Computed values

Q: What does r2SCAN-D4/SMD//B3LYP-D4 give for the aqueous cleavage of the Si-O bond of Si(OH)2F-OSiH3 (a cluster model of SiO2) by water (helped by NH4⁺) (3 further explicit waters, etchant at 1 mol/L, associative path) (remark: this method missed its lab check)?
A: The Gibbs energy barrier at 25 °C (largest rise from the reactants or any minimum reached first) is 54.6 kJ/mol and the log10 of the Eyring rate per bond in s⁻¹ (25 °C, 1 mol/L of etchant) is 3.2.

Task: estimate the r2SCAN-D4/SMD//B3LYP-D4 result for the aqueous cleavage of the Ge-O bond of Ge(OH)3-OSiH3 (a cluster model of SiGe's oxide) by HF2⁻ with NH4⁺ (3 further explicit waters, etchant at 1 mol/L, its parts already together, associative path) (remark: this method missed its lab check; the vibrations don't confirm a saddle).
Answer: Gibbs energy barrier at 25 °C (largest rise from the reactants or any minimum reached first) 24.1 kJ/mol and log10 of the Eyring rate per bond in s⁻¹ (25 °C, 1 mol/L of preassociated etchant) 8.6

Q: What does r2SCAN-D4/SMD//B3LYP-D4 give for the cleavage of the Si–Cl bond in SiH(SiH$_{3}$)$_{2}$–Cl (a cluster model of halogen-etched silicon) by HF in aqueous solution (3 further explicit waters, etchant at 1 mol/L, associative path) (remark: this method missed its lab check)?
A: The Gibbs energy barrier at 25 °C (largest rise from the reactants or any minimum reached first) is 32.3 kJ/mol and the log10 of the Eyring rate per bond in s⁻¹ (25 °C, 1 mol/L of etchant) is 7.1.

Task: estimate the PBE0-D3(BJ)/SMD//B3LYP-D4 result for the aqueous cleavage of the Al-N bond of Al(OH)2(H2O)-NHAl(OH)2(H2O) (a cluster model of AlN) by water (3 further explicit waters, in pure water, hydrolysis) (remark: this method missed its lab check; the metal has fewer neighbors than in many solids, so may react far more easily than its film; the metal may hold too few waters; ωB97M-V's barriers on metals are below measured ones; forms with a further bridge, which can be much lower, were left out).
Answer: Gibbs energy barrier at 25 °C (largest rise from the reactants or any minimum reached first) 57.3 kJ/mol and log10 of the Eyring rate per bond in s⁻¹ (25 °C, in pure water) 2.8

Task: estimate the ωB97M-V/C-PCM//B3LYP-D4 result for the aqueous cleavage of the Si-Br bond of SiH(SiH3)2-Br (a cluster model of silicon after a halogen's etch) by HF (3 further explicit waters, etchant at 1 mol/L, direct path with no adduct) (remark: this method missed its lab check; rough, as its top isn't a saddle).
Answer: Gibbs energy barrier at 25 °C (largest rise from the reactants or any minimum reached first) 30.9 kJ/mol and log10 of the Eyring rate per bond in s⁻¹ (25 °C, 1 mol/L of etchant) 7.4

Q: What does ωB97M-V/C-PCM//B3LYP-D4 give for the wet-etch step in which HCl in water breaks the Si-O bond of the SiO$_{2}$ cluster model Si(OSiH$_{3}$)F$_{2}$-OSiH$_{3}$ (3 further explicit waters, etchant at 1 mol/L, its parts already together, associative path) (remark: this method missed its lab check)?
A: The Gibbs energy barrier at 25 °C (largest rise from the reactants or any minimum reached first) is 97.2 kJ/mol and the log10 of the Eyring rate per bond in s⁻¹ (25 °C, 1 mol/L of preassociated etchant) is -4.2.

Task: estimate the r2SCAN-D4/SMD//B3LYP-D4 result for the aqueous cleavage of the Hf-O bond of Hf(OH)3-OHf(OH)3 (a cluster model of HfO2) by acid hydrolysis with H3O⁺ (3 further explicit waters, etchant at 1 mol/L, hydrolysis) (remark: this method missed its lab check; the metal has fewer neighbors than in many solids, so may react far more easily than its film; the metal may hold too few waters; ωB97M-V's barriers on metals are below measured ones; forms with a further bridge, which can be much lower, were left out).
Answer: Gibbs energy barrier at 25 °C (largest rise from the reactants or any minimum reached first) 61.1 kJ/mol and log10 of the Eyring rate per bond in s⁻¹ (25 °C, 1 mol/L of etchant) 2.1

Task: estimate the DLPNO-CCSD(T)/CBS//B3LYP-D4 plus ωB97M-V/SMD solvation result for Si–C bond cleavage in Si(OH)$_{2}$F-CH$_{2}$SiH$_{3}$ (SiC or SiCO cluster model) via acid hydrolysis with H$_{3}$O⁺ in water (3 further explicit waters, etchant at 1 mol/L, direct path with no adduct) (remark: this method missed its lab check; probably too high, as the hydronium must stay beside the bond).
Answer: Gibbs energy barrier at 25 °C (largest rise from the reactants or any minimum reached first) 178.1 kJ/mol and log10 of the Eyring rate per bond in s⁻¹ (25 °C, 1 mol/L of etchant) -18.4

Q: What does LC-ωPBE-D3(BJ)/SMD//B3LYP-D4 give for the aqueous-phase hydrolysis of the Si-N linkage by water in the Si(OH)$_{3}$-NHCH$_{3}$ cluster representing SiCN (3 further explicit waters, in pure water, an alternative to the lowest path found, associative path) (remark: this method missed its lab check; ωB97M-V's Si-N barriers are far below those from measured etch rates)?
A: The Gibbs energy barrier at 25 °C (largest rise from the reactants or any minimum reached first) is 53.7 kJ/mol.

Task: estimate the ωB97M-V/C-PCM//B3LYP-D4 result for the aqueous cleavage of the Si-F bond of Si(OSiH3)(OH)2-F (a cluster model of fluorinated SiO2) by water (3 further explicit waters, in pure water, an alternative to the lowest path found, associative path) (remark: this method missed its lab check).
Answer: Gibbs energy barrier at 25 °C (largest rise from the reactants or any minimum reached first) 86.4 kJ/mol

Task: estimate the LC-ωPBE-D3(BJ)/SMD//B3LYP-D4 result for the aqueous SiF$_{3}$-OSiH$_{3}$ + HF + H$_{3}$O⁺ reaction (Si–O cleavage, SiO$_{2}$ cluster model) (3 further explicit waters, etchant at 1 mol/L, its parts already together, an alternative to the lowest path found, associative path) (remark: this method missed its lab check).
Answer: Gibbs energy barrier at 25 °C (largest rise from the reactants or any minimum reached first) 55.9 kJ/mol

Task: estimate the r2SCAN-D4/SMD//B3LYP-D4 result for the aqueous cleavage of the Ge-Si bond of Ge(SiH3)(OH)2-SiH3 (a cluster model of SiGe) by HF (3 further explicit waters, etchant at 1 mol/L, an alternative to the lowest path found, direct path with no adduct) (remark: this method missed its lab check; ωB97M-V's barriers for Ge and SiGe are far above those from measured etch rates).
Answer: Gibbs energy barrier at 25 °C (largest rise from the reactants or any minimum reached first) 142.6 kJ/mol

Q: What does PBE0-D3(BJ)/SMD//B3LYP-D4 give for the aqueous cleavage of the Si-Si bond of Si(SiH3)(CH3)(OH)-SiH3 (a cluster model of silicon with carbon) by F⁻ (3 further explicit waters, etchant at 1 mol/L, associative path) (remark: this method missed its lab check)?
A: The Gibbs energy barrier at 25 °C (largest rise from the reactants or any minimum reached first) is 68.1 kJ/mol and the log10 of the Eyring rate per bond in s⁻¹ (25 °C, 1 mol/L of etchant) is 0.9.

Task: estimate the LC-ωPBE-D3(BJ)/SMD//B3LYP-D4 result for hydrolytic Si–C scission aided by NH$_{3}$(aq) in the Si(OH)$_{3}$-CH$_{3}$ cluster representing a low-k SiCOH dielectric (3 further explicit waters, etchant at 1 mol/L, associative path) (remark: this method missed its lab check).
Answer: Gibbs energy barrier at 25 °C (largest rise from the reactants or any minimum reached first) 172.9 kJ/mol and log10 of the Eyring rate per bond in s⁻¹ (25 °C, 1 mol/L of etchant) -17.5

Task: estimate the r2SCAN-D4/SMD//B3LYP-D4 result for the attack of HF(aq) that breaks the Si–N bond of Si(NHSiH$_{3}$)(NH$_{2}$)$_{2}$-NH$_{2}$ (a cluster representing silicon nitride) (3 further explicit waters, etchant at 1 mol/L, an alternative to the lowest path found, associative path) (remark: this method missed its lab check; ωB97M-V's Si-N barriers are far below those from measured etch rates).
Answer: Gibbs energy barrier at 25 °C (largest rise from the reactants or any minimum reached first) 22.4 kJ/mol

Q: What does ωB97M-V/SMD//B3LYP-D4 give for OH⁻-mediated Hf–O bond cleavage in the HfF$_{3}$-OSi(OH)$_{3}$ cluster model of hafnium silicate in aqueous solution (3 further explicit waters, etchant at 1 mol/L, hydrolysis) (remark: this method missed its lab check; rough, as its top isn't a saddle; the metal has fewer neighbors than in many solids, so may react far more easily than its film; the metal may hold too few waters; ωB97M-V's barriers on metals are below measured ones; forms with a further bridge, which can be much lower, were left out)?
A: The Gibbs energy barrier at 25 °C (largest rise from the reactants or any minimum reached first) is 56.6 kJ/mol and the log10 of the Eyring rate per bond in s⁻¹ (25 °C, 1 mol/L of etchant) is 2.9.

Task: estimate the PBE0-D3(BJ)/SMD//B3LYP-D4 result for the wet-etch step in which HCl in water breaks the Mo-O bond of the MoO$_{3}$ cluster model MoO$_{2}$(OH)-OMoO$_{2}$OH (3 further explicit waters, etchant at 1 mol/L, its parts already together, a path on which the metal first binds the new group) (remark: this method missed its lab check; the metal has fewer neighbors than in many solids, so may react far more easily than its film; the metal may hold too few waters; ωB97M-V's barriers on metals are below measured ones; forms with a further bridge, which can be much lower, were left out).
Answer: Gibbs energy barrier at 25 °C (largest rise from the reactants or any minimum reached first) 82.9 kJ/mol and log10 of the Eyring rate per bond in s⁻¹ (25 °C, 1 mol/L of preassociated etchant) -1.7

Q: What does ωB97M-V/C-PCM//B3LYP-D4 give for Si-O bond breaking by F⁻(aq) in SiO$_{2}$ modeled as a Si(OH)$_{3}$-OSiH$_{3}$ cluster (3 further explicit waters, etchant at 1 mol/L, associative path) (remark: this method missed its lab check)?
A: The Gibbs energy barrier at 25 °C (largest rise from the reactants or any minimum reached first) is 52.3 kJ/mol and the log10 of the Eyring rate per bond in s⁻¹ (25 °C, 1 mol/L of etchant) is 3.6.

Q: What does DLPNO-CCSD(T)/CBS//B3LYP-D4 plus ωB97M-V/SMD solvation give for the aqueous oxidation of the Si-Si bond of SiH3-SiH3 (a cluster model of silicon) by H2SO5 (3 further explicit waters, etchant at 1 mol/L, its parts already together, one-step oxidation) (remark: this method missed its lab check)?
A: The Gibbs energy barrier at 25 °C (largest rise from the reactants or any minimum reached first) is 123.7 kJ/mol and the log10 of the Eyring rate per bond in s⁻¹ (25 °C, 1 mol/L of preassociated etchant) is -8.9.

Task: estimate the ωB97M-V/C-PCM//B3LYP-D4 result for the hydrolysis of the Si-Si bond in SiF$_{3}$-SiH$_{3}$ (a cluster model of silicon) in aqueous solution (3 further explicit waters, in pure water, associative path) (remark: this method missed its lab check).
Answer: Gibbs energy barrier at 25 °C (largest rise from the reactants or any minimum reached first) 114.6 kJ/mol and log10 of the Eyring rate per bond in s⁻¹ (25 °C, in pure water) -7.3

Q: What does PBE0-D3(BJ)/SMD//B3LYP-D4 give for the aqueous etch step in which acid hydrolysis with H$_{3}$O⁺ breaks the Si-N bond of SiF$_{2}$-NH in silicon nitride modeled as the ring cluster SiF$_{2}$NH(SiH$_{2}$NH)$_{2}$ (3 further explicit waters, etchant at 1 mol/L, an alternative to the lowest path found, associative path) (remark: this method missed its lab check; rough, as a constrained structure stands in for a saddle; ωB97M-V's Si-N barriers are far below those from measured etch rates)?
A: The Gibbs energy barrier at 25 °C (largest rise from the reactants or any minimum reached first) is 63.9 kJ/mol.

Task: estimate the ωB97M-V/SMD//B3LYP-D4 result for aqueous-phase Si–C scission by HF in the Si(CH$_{2}$SiH$_{3}$)$_{2}$F-CH$_{2}$SiH$_{3}$ cluster model of SiC or SiCO (3 further explicit waters, etchant at 1 mol/L, associative path) (remark: this method missed its lab check).
Answer: Gibbs energy barrier at 25 °C (largest rise from the reactants or any minimum reached first) 164.6 kJ/mol, log10 of the Eyring rate per bond in s⁻¹ (25 °C, 1 mol/L of etchant) -16.1 and log10 of the second-order Eyring rate constant per bond in L mol⁻¹ s⁻¹ (25 °C, dilute limit) -16.1

Task: estimate the r2SCAN-D4/SMD//B3LYP-D4 result for B–O bond cleavage in BF$_{2}$-OSi(OH)$_{3}$ (a borosilicate glass cluster model) by H$_{3}$PO$_{4}$ in aqueous solution (3 further explicit waters, etchant at 1 mol/L, an alternative to the lowest path found, associative path) (remark: this method missed its lab check; rough, as a constrained structure stands in for a saddle).
Answer: Gibbs energy barrier at 25 °C (largest rise from the reactants or any minimum reached first) 72.7 kJ/mol

Q: What does PBE0-D3(BJ)/SMD//B3LYP-D4 give for the F⁻-assisted Si–Ge hydrolysis step in the aqueous etching of SiGe (modeled by the Si(GeH$_{3}$)(OH)$_{2}$-GeH$_{3}$ cluster) (3 further explicit waters, etchant at 1 mol/L, an alternative to the lowest path found, associative path) (remark: this method missed its lab check; ωB97M-V's barriers for Ge and SiGe are far above those from measured etch rates)?
A: The Gibbs energy barrier at 25 °C (largest rise from the reactants or any minimum reached first) is 59.9 kJ/mol.